Simulation summary

Crystal & Case & Method & Remark & Result \\
\hline
a-TiO2 with an OH site density of 4.1 sites/nm² & reaction O-H* + Ti(NMe2)4 → O-Ti(NMe2)3* + HNMe2 (Ti(NMe2)4 = tetrakis(dimethylamido)titanium) at a full inhibitor layer of acetic acid (bound by AcOH + OH* → C2H3O2* + H2O; 4.1 per nm²), less one molecule per cell,, 1.46 nm² cell, gas at 10 Pa & transition-state theory on rev-vdW-DF2//r²SCAN+rVV10 & not checked against measurements; from a constrained structure, not a true saddle; one patch of a glass that a learned potential made; with estimated vibrations & lg(r_net / s⁻¹) per site, competing pathways excluded, T = 150 °C -1.4; lg(r_net / s⁻¹) per site, competing pathways excluded, T = 250 °C -2.6; lg(r_net / s⁻¹) per site, competing pathways excluded, T = 350 °C -3.3 \\
α-cristobalite SiO2(101) with 4.9 single silanols per nm² & band of the O-H stretch of weakly hydrogen-bonded OH bonded to Si (one mode per cell) at the reacting site after the step O-H* + SiH3(NiPr2) → O-SiH3* + HNiPr2, 1.6 nm² cell & r²SCAN+rVV10 & such values missed their lab check in r2SCAN+rVV10; the product may have lower forms; rough for a hydrogen-bonded group & Morse-estimated fundamental ν_01 3578 cm-1 \\
amorphous Si3N4 & one He atom, at one cell's lowest site, centred 2.45 Å from the nearest atom of the undisturbed glass, closest contact He to N 2.49 Å & PBE0-D3(BJ) on r²SCAN+rVV10 geometries & not checked against measurements; a learned potential made the glass & solution energy (relative to the free gas, negative if bound) 0.16 eV \\
gaseous TaFCl3 & name: trichlorofluorotantalum & ωB97M-V//ωB97X-D3(BJ) & spin-contaminated & Ta 5d weight in the excess-electron MO of the relaxed anion 71 %; Ta 6s weight in the excess-electron MO of the relaxed anion 26 %; excess-electron orbital RMS radius (optimised anion) 1.6 Å \\
fcc Ir & migration of the C interstitial, path: the lowest for long-range travel & r²SCAN & - & migration barrier 1.52 eV \\
lanthanum substituting for zinc at the 180-degree domain wall on (21-30) in wurtzite ZnO & an IDB* with a kink every 2½ cells, whose step moves those kinks, charge +1, one defect per 89 Å² of wall & r²SCAN+rVV10 & - & shortest bond distance around La at the energetically preferred domain-wall site 2.24 Å; Q_B(La), lowest-energy site at the wall 2.07 e; shortest bond distance around La in the more stable domain 2.25 Å; Bader charge of La in its preferred domain 2.06 e \\
bcc Ta(110) / C54 TiSi2(001) junction & listed from the bottom up, matched at 10:4 surface cells, strained by up to 0.9%, each crystal's close-packed rows turned from the last one's by 4°, with a the shortest axis and c the longest & PBEsol + SOC + Landauer transport & the same calculation in r2SCAN missed its lab check on sharp joins of pure metals; an idealized interface & resistance-area product 1.57 fΩ m²; mean electron reflection probability for incidence from the lower Ta 79.5 %; mean R for electrons entering the interface from the upper TiSi2 33.2 %; specific Landauer conductance (per unit area) 0.3587 ×10¹⁵ S/m² \\
gas-phase dissociative electron attachment e⁻ + NbMe3 → NbMe2 + CH3⁻ & - & PBE0-D3(BJ)//ωB97X-D3(BJ) & not checked against measurements & 0 K thermochemical threshold energy 2.79 eV \\